Computed values

La2Ru3Ni (R-3m), neutral Ru-on-La antisite, 24-atom cell
functional: DFT-PBEsol
DOS within ~0.4 eV of E$_F$: 1.123 states/eV per atom

K$_2$AsOF$_5$ (I4mm, tetragonal)
functional: DFT-PBEsol
arithmetic mean of the Voigt and Reuss shear moduli: 9.21 GPa
modulus of elasticity (Hill average): 23.99 GPa
elastic stiffness c11: 35.15 GPa
elastic stiffness c12: 13.18 GPa
elastic stiffness c13: 13.91 GPa
elastic stiffness c33: 29.82 GPa

SrCaNI (P6$_3$mc, hexagonal)
functional: DFT-r2SCAN
lattice parameter along the a axis: 3.907 Å
unit-cell edge length c: 15.03 Å

Sr$_2$PdAg (P4/mmm, tetragonal), Mg substitutional on Sr ($\mathrm{Mg_{Sr}}$), 1 in 16
functional: DFT-r2SCAN
lattice parameter along the a axis: 3.753 Å
unit-cell edge length c: 7.651 Å
average bond length at the dopant site (14 nearest neighbors): 3.286 Å
ΔV/V (per-atom volumes): -1.626 %

Ni$_5$As (C2/m, monoclinic), Zn substitutional on As ($\mathrm{Zn_{As}}$), 1 in 6
functional: N12
remark: doubtful: it includes the strain energy of another functional's geometry
energy of substitution: 1.5 eV

Al$_2$O$_3$ (alumina) (P2$_1$/c, monoclinic), (0 0 1) surface, 7.5 Å film
functional: r2SCAN+D3(BJ)-ATM
EA: 3.8 eV
lab value: Al2O3 (phase not stated): electron affinity 1.92 eV

hexagonal Cd3SSeTe (No. 186)
functional: mBEEF
directionally averaged hole effective mass (harmonic mean): 0.357 m_0

Ba2Ag2Zn4GaPb (C2)
functional: AM05
DOS within ~0.4 eV of E$_F$: 0.496 states/eV per atom

Y$_3$Ru$_2$Zn(1 1 0) surface (P4/mmm, tetragonal), 4.8 Å film
functional: HSEsol
workfunction: 3.2 eV

Ba4MgCd3 (Im-3m)
functional: BEEF-vdW
bulk modulus: 19 GPa

stannite Cu2ZnSiTe4 (I-42m), Mo substituting for Si, 1 in 5
functional: DFT-r2SCAN
lattice parameter along the a axis: 5.991 Å
unit-cell edge length c: 11.91 Å
average bond length at the dopant site (4 nearest neighbors): 2.637 Å
ΔV/V (per-atom volumes): 0.584 %

Ba$_2$SnBi$_2$(0 0 1) surface (Immm, orthorhombic), 5.1 Å film
functional: DFT-PBEsol
workfunction: 1.9 eV